First-principles data

When Hf (single atom) / free-standing pristine 1L 1H-WSe2 is calculated with r²SCAN+rVV10 (remark: this method missed its lab check; a lower state that displaces an atom of the sheet isn't counted), the binding strength at the deepest site, measured from the isolated atom (positive if bound) is 2.81 eV and the energy at the most stable site relative to bulk Hf is 3.87 eV. When gaseous InEt(hmds) (name: (bis(trimethylsilyl)amido)(ethyl)indium) is calculated with ωB97X-D3(BJ), the r(In-C) (center to ligand) is 2.204 Å, the distance between the indium and nitrogen atoms is 2.085 Å and the angle C-In-N is 112 degrees. We ran r²SCAN + a Boltzmann size-effect model on LiIrIn2 (Fm-3m) ((001) top surface, current in that plane and perpendicular to [110], single crystal with fully diffuse surfaces) (remark: not checked against measurements; its bulk resistivity comes from a calculation that missed its lab check) and found that its square-wire resistivity at 295 K and 5 nm linewidth is 28.5 micro-ohm cm, its square-wire resistivity at 295 K and 10 nm linewidth is 18.5 micro-ohm cm and its square-wire resistivity at 295 K and 20 nm linewidth is 13.5 micro-ohm cm. We ran r2SCAN on a Ga2Se3 monolayer in the α-In2Se3 structural family (ε_biaxial = +1%, optimised from a polar initial guess, 4-coordinated metal side down and 6-coordinated side up) (remark: not checked against measurements; another form is lower than the polar one) and found that its valence band maximum with respect to the top-surface vacuum level is -6.443 eV and its E_CBM − E_vac (top side) is -5.084 eV. We ran transition-state theory on rev-vdW-DF2//r²SCAN+rVV10 on the reaction WCl5 → WCl5* (between the inhibitors) at a full inhibitor layer of bis(dimethylamino)dimethylsilane (bound by SiMe2(NMe2)2 → SiC4H12N* + C2H6N*; 1.3 per nm²) on clean (110) surface of tungsten (in-plane cell area 1.48 nm², pressure of the gas 10 Pa) (remark: not checked against measurements; from a constrained structure, not a true saddle; the adsorbed precursor is ionized, so this holds only at about one per cell; the top may be a constrained point on the way into the layer; with estimated vibrations) and found that its lg(k/s⁻¹) for the reaction starting from the adsorbed state, 400 °C is 10.1. We ran transition-state theory on r²SCAN+rVV10 on the reaction MoO2Cl2 → MoO2Cl* + Cl* at a full inhibitor layer of butanethiol (bound by BuSH → C4H9S* + H*; 0.8 per nm²) on bare a-HfO2 (in-plane cell area 1.19 nm², pressure of the gas 10 Pa) (remark: not checked against measurements; an unconfirmed saddle; one patch of a glass that a learned potential made; the product can fall back, so it assumes a further step that takes 1 s; with estimated vibrations) and found that its log10 of the net turnover frequency in s⁻¹ at 250 °C, neglecting competing reactions is -0.1, its log10 of the net turnover frequency in s⁻¹ at 400 °C, neglecting competing reactions is 0.2 and its log10 of the net turnover frequency in s⁻¹ at 550 °C, neglecting competing reactions is 0.3. We ran HSE06-D3(BJ)//r²SCAN+rVV10 on the etch step *AlCl + *O + HF(g) + H2O(g) → *AlCl-F + *O-H + H2O(g) (HF splitting its H-F bond over AlCl and O, with H2O as the proton's relay) on chlorinated α-Al2O3(0001) surface with 5.1 terminal Cl/nm² and 5.1 bridging OH/nm² (lateral cell size: 1.37 nm²) (remark: not checked against measurements) and found that its ΔE_ads of the co-adsorbed reactant pair (negative if favorable) is -1.20 eV, its relative energy of the separated products (separated reactants = 0) is -0.44 eV, its reaction energy before product desorption (relative to isolated reactants) is -1.45 eV and its desorption energy E_des of the volatile product is 1.01 eV. We ran DD-r²SCAN on silver on a lattice site in diamond-cubic Ge (total magnetic moment 2 μB for q = -1 and 1 μB for q = -2) (remark: the spin is unsure; such values missed their lab check) and found that its vertical transition energy for radiative electron capture, initial charge state -1 is 0.11 eV, its vertical photoionization energy for electron emission from charge state -2 is 0.24 eV, its vertical optical emission energy, defect to valence band, charge -2 before capture is 0.46 eV and its vertical hole photoionization energy of the defect in charge state -1 is 0.60 eV. We ran HISS on the gold interstitial in low quartz (SiO2) (total magnetic moment 1 μB for q = +2 and 0 μB for q = +1) (remark: this method missed its lab check) and found that its (+1/+2) CTL above the VBM is 1.31 eV and its (+1/+2) CTL below the CBM is 7.67 eV. We ran r²SCAN ΔSCF on r²SCAN+rVV10 geometries on a surface In atom (bonded to 4 O, and to F of the adsorbate; 1.2 Å below the adsorbate-free surface's top heavy atom) beside reacted ClF3 (split into ClF2 (on In and O) and F (on Zn)) on bare amorphous InGaZnO4 (coverage 0.86 per nm²) (remark: its lab check passed, but had no case like this; one small patch, and a learned potential made the glass; other products may be lower) and found that its EB(In 3d5/2) − EB(substrate In 3d5/2) is 0.77 eV, its In 3d5/2 XPS shift due to initial-state effects, measured from the substrate's own peak is 0.59 eV and its screening component of the substrate-referenced indium 3d5/2 binding-energy shift is 0.18 eV. We ran PBEsol ΔSCF on r²SCAN geometries on a carbon-for-silicon substitution complexed with a nitrogen vacancy in β-Si3N4 (charge +3, on the N site with 3 Si at 1.73 Å, atom: C with 3 N at 1.38 to 1.40 Å, part of the defect) (remark: such values missed their lab check; less sure, as charge may have moved towards the hole) and found that its C 1s core-level binding energy shift relative to substitutional C on the Si site in charge state 0 is 0.62 eV. We ran binary-encounter-Bethe (BEB) theory on Hartree-Fock orbitals with an ωB97M-V threshold on gaseous GaCl2(Me-amd) (name: dichloro(N,N'-dimethylacetamidinato)gallium) (remark: not checked against measurements) and found that its electron-impact ionization rate constant (Maxwellian EEDF, Te = 2 eV) is 4.8e-16 m³/s, its electron-impact ionization rate constant (Maxwellian EEDF, Te = 3 eV) is 3.9e-15 m³/s, its electron-impact ionization rate constant (Maxwellian EEDF, Te = 5 eV) is 2.6e-14 m³/s and its electron-impact ionization rate constant (Maxwellian EEDF, Te = 10 eV) is 1.4e-13 m³/s. We ran r²SCAN+rVV10 on an Al atom (bonded to 3 C, and to O of the surface) of intact adsorbed AlEt3 on Ir(111), with a quarter layer of O in fcc hollows (2×2) (coverage 0.98 per nm²) (remark: at best metastable, as a reacted form is lower) and found that its d(Al–C) is 2.00 Å, its Al–O bond length to the surface is 1.86 Å and its height relative to the topmost heavy atom of the surface before adsorption is 1.9 Å. We ran ωB97X-D3(BJ) on gaseous MoH(cyclo[NSiH2NHSiH2])(MeCp)(CO)(NO) and found that its dipole moment μ is 3.53 D. When the dissociative attachment process e + GeO2 → O + GeO⁻ in the gas phase is calculated with PBE0-D3(BJ)//ωB97X-D3(BJ) (remark: not checked against measurements), the thermochemical threshold at 0 K is 2.57 eV. We ran ωB97M-V/SMD//B3LYP-D4 with 12 explicit outer waters plus a DLPNO-CCSD(T) correction found without them on the aqueous equilibrium [MoO2(OH)2(H2O)] + Cl⁻ + H⁺ ⇌ [MoO2Cl(OH)(H2O)2] (remark: not checked against measurements, and ωB97M-V/SMD's mean absolute error on binding constants is 1.8 log units) and found that its decadic logarithm of Keq at 25 °C is 5.6. We ran PBEsol on r²SCAN geometries on ruthenium impurity atoms dissolved in Ti5Si3 (P63/mcm) (element-rich limits at μi = μi(pure element) or where a vacancy formation energy reaches zero, other compounds neglected) (remark: not checked against measurements) and found that its activation energy for interstitial diffusion at equilibrium under Ti-rich conditions, referenced to the most stable site is 1.79 eV and its activation energy for interstitial diffusion at equilibrium under Si-rich conditions, referenced to the most stable site is 2.90 eV. We ran rev-vdW-DF2 on Si(CH3)3(OC(CH3)(CHC(CH3)(O))) adsorbed on Co(0001) (remark: this method missed its lab check on binding energies) and found that its harmonic free energy of adsorption at 10 Pa and 200 °C is -0.32 eV, its harmonic free energy of adsorption at 10 Pa and 300 °C is 0.02 eV and its harmonic free energy of adsorption at 10 Pa and 400 °C is 0.36 eV. When the reaction MoOCl3(gas) + 3/2 H2O(gas) ⟶ Mo(solid) + 5/4 O2(gas) + 3 HCl(gas) is calculated with optB88-vdW//rev-vdW-DF2 (remark: this method missed its lab check, putting depositions too far uphill), the electronic contribution to the reaction energy is 6.72 eV, the free energy change of the reaction at 200 °C, 1 bar of each gas is 5.56 eV, the free energy change of the reaction at 300 °C, 1 bar of each gas is 5.37 eV and the free energy change of the reaction at 400 °C, 1 bar of each gas is 5.19 eV. When an In atom (with a share of the trapped electrons; neighbours O at 2.12, 2.16, 2.18 and 2.20 Å; nearest metal In at 3.09 Å; 2.07 Å from the defect) at an O vacancy (charge 0; the missing O was bonded to 3 In and 1 Zn; nearest metals In at 1.7 Å, In at 2.1 Å, Zn at 2.4 Å, In at 2.7 Å and Zn at 3.1 Å) in amorphous multicomponent oxide with In, Ga and Zn cations in a mole ratio of 4:2:3 is calculated with HSE06 on r²SCAN geometries (remark: such values missed their lab check, which had only other elements; a learned potential made the glass; it may ionize in a larger cell), the indium-115 quadrupolar coupling C_Q is 270 MHz and the quadrupole asymmetry parameter η is 0.63. We ran r²SCAN-D4//ωB97X-D3(BJ) on the gas-phase dissociation Si(SiMe3)Cl3 → SiCl3 + SiMe3 (remark: not checked against measurements) and found that its bond dissociation energy (BDE) at 0 K is 3.30 eV. We ran optB88-vdW//r²SCAN+rVV10 on H2O adsorbed on a full inhibitor layer of trimethoxy(propyl)silane (bound by Si(nPr)(OMe)3 → SiC6H15O3* + ½ H2; 1.9 per nm²) on clean (0001) surface of ruthenium (1.57 nm² periodic slab model) (remark: r2SCAN+rVV10 missed its lab check on layers' densities and losses) and found that its adsorption energy of the intact molecule, negative when bound is -0.29 eV. We ran RPBE ΔSCF on r²SCAN+rVV10 geometries on a C atom (bonded to 3 H and Al) of intact adsorbed AlMe2Cl on bare Rh(111) (coverage 1.01 per nm²) (remark: not checked against measurements; partly dissociated, with a bond stretched by over 18%; at best metastable, as a reacted form is lower) and found that its chemical shift of the carbon 1s binding energy relative to carbon bound to 3 H and Al in vapour-phase dimethylaluminium chloride, after adding the work function that the surface has before adsorption is -1.82 eV. When the gas-phase ion-pair formation e⁻ + ICl3 → ICl2⁺ + Cl⁻ + e⁻ is calculated with ωB97M-V//ωB97X-D3(BJ) (remark: not checked against measurements), the thermochemical threshold at 0 K is 6.89 eV.